1. cubic intermetallic ZrRhCuIn (F-43m): hybrid DFT (HSE06) density of electronic states g(E) within roughly 0.2 eV on either side of the Fermi level 0.580 states/eV per atom, average band velocity magnitude at E$_{F}$ 4.374 10⁵ m/s
2. monoclinic Ba$_{2}$Ti$_{3}$Se$_{8}$ (barium titanium selenide) (C2/m): sX-LDA calculated lowest direct bandgap 1.046 eV
3. triclinic intermetallic Sr$_{4}$Sn$_{2}$Bi$_{5}$ (P-1), neutral missing bismuth atom (site 3 of 3), 33-atom cell, from the pure elements: hybrid DFT (HSE06) (remark: doubtful: it includes the strain energy of another functional's geometry) formation enthalpy 0.43 eV
4. monoclinic Ru$_{3}$PtPd$_{2}$Si$_{3}$ (ruthenium platinum palladium silicide) (Pm), neutral silicon-on-palladium antisite defect (3-fold site), 36-atom cell: DFT (r2SCAN) (remark: doubtful: the cell, or its vacuum, may be too small for this result) density of electronic states g(E) within roughly 0.4 eV on either side of the Fermi level 0.597 states/eV per atom